Computed values

Task: estimate the r²SCAN result for TiZrSe4 (P-1) (remark: doubtful: the cell and its end members may not have kept one structure).
Answer: formation energy referenced to the P21/m phases of ZrSe2 and TiSe2 21.52 meV/atom